Simulation summary

compound, symmetry, functional, result
half-Heusler NiSbTb, -, r²SCAN, Froehlich coupling parameter of the electron polaron 0.210; electron-polaron binding energy E_b 4.9 meV; valence-band Fröhlich constant 0.128; E_b (hole polaron) 3.0 meV; m* (hole polaron) 0.35 m₀; effective longitudinal optical phonon frequency 23 meV
orthorhombic Na2O7Te2, No. 74, r²SCAN, Froehlich coupling parameter of the electron polaron 2.01; electron-polaron binding energy E_b 130 meV; e⁻ polaron eff. mass 0.66 m₀; effective longitudinal optical phonon frequency 63 meV
orthorhombic NbPt2Sn2Y, No. 31, r²SCAN, Froehlich coupling parameter of the electron polaron 0.237; electron-polaron binding energy E_b 5.1 meV; e⁻ polaron eff. mass 0.79 m₀; valence-band Fröhlich constant 0.287; E_b (hole polaron) 6.1 meV; m* (hole polaron) 0.95 m₀
triclinic Bi4O11V2, No. 2, r²SCAN, Froehlich coupling parameter of the electron polaron 2.88; electron-polaron binding energy E_b 148 meV; e⁻ polaron eff. mass 2.0 m₀; valence-band Fröhlich constant 4.67; E_b (hole polaron) 248 meV; effective longitudinal optical phonon frequency 50 meV